Q: What does r²SCAN give for Li3PSO3 (Cm) (remark: doubtful: the cell and its end members may not have kept one structure)?
A: The energy of mixing ΔE_mix (reference states: Li3PO4 and Li3PS4, both in space group I-42m) is 65.85 meV/atom.